First-principles data

When a single Pd adatom on Ru(0001) is calculated with transition-state theory on PBEsol with r²SCAN+rVV10's prefactor (remark: the same calculation in r2SCAN+rVV10 missed its lab check on barriers), the hop frequency per pathway in the easiest direction at 25 °C is 3.3e+09 s⁻¹, the hop frequency per pathway in the easiest direction at 100 °C is 1.2e+10 s⁻¹ and the hop frequency per pathway in the easiest direction at 250 °C is 5.1e+10 s⁻¹. We ran r²SCAN-D4//ωB97X-D3(BJ) on the ligand-exchange pathway from RhF6 + Zn(C2H5)2 to Rh(C2H5)F5 + Zn(C2H5)F in the gas phase (remark: not checked against measurements; a species has a lower, rearranged form; a species is a high-lying quartet, not what would really form) and found that its ΔH of reaction at 298 K is -180.9 kJ mol⁻¹. When an O atom (bonded to 3 Ga; 2.55 Å from the defect) at an O vacancy (charge 0; the missing O was bonded to 4 Ga; nearest metals Ga at 2.0 Å, Ga at 2.1 Å, Ga at 2.3 Å, Ga at 2.3 Å and Ga at 3.1 Å) in amorphous Ga2O3 is calculated with DFT (r2SCAN) (remark: not checked against measurements; a learned potential made the glass; with the core hole its sign may differ), the initial-state oxygen 1s core-electron binding energy minus its mean value in the film without defects is 0.45 eV and the O 1s BE shift (initial state only, same atom, defective minus pristine) is 0.30 eV. We ran DFT (r2SCAN) on a Zn atom (bonded to 4 O; 3.71 Å from the defect) at an O vacancy holding one H (charge -1; as H on metal; the missing O was bonded to 3 In and 1 Zn; nearest metals In at 2.1 Å, In at 2.1 Å, In at 2.4 Å, Zn at 2.4 Å and Zn at 3.0 Å) in non-crystalline InGaZnO4 (remark: such values missed their lab check; a learned potential made the glass; it may ionize in a larger cell; metals trap two of the electrons, and in HSE06 such forms are almost never as stable as charge +1) and found that its QCC C_Q for Zn-67 is 23.6 MHz and its asymmetry parameter η of the electric field gradient tensor is 0.45.